Calculated properties

wolframite-type gallium tantalate (P2/c, #13), (001) in-plane biaxial strain of -2.4%
functional: MACE-MPA-0+D3(BJ) (machine-learned potential)
remark: without LO-TO splitting
highest-frequency Γ mode without LO–TO splitting: 848 cm⁻¹

W5Pt intermetallic (Cmmm, #65)
functional: MACE-MPA-0 (machine-learned potential)
remark: without LO-TO splitting
highest-frequency Γ mode without LO–TO splitting: 149 cm⁻¹